Computed values

| formula | symmetry | functional | result |
|---|---|---|---|
| Ga$_{2}$BeO$_{4}$ | P2$_{1}$/m | HSE06 | theoretical minimum direct energy gap 4.84 eV |
| GaCuLa$_{2}$Si | C2/m | r2SCAN | net magnetic moment μ 0.1 Bohr magnetons per atom |
| PdNa$_{2}$Cl$_{6}$ | R$\bar{3}$ | HSE06+D3 | formation energy -1.2 eV atom⁻¹ |
| PtP$_{2}$S$_{6}$ | C2 | G0W0@r2SCAN | theoretical G0W0 band gap 1.95 eV |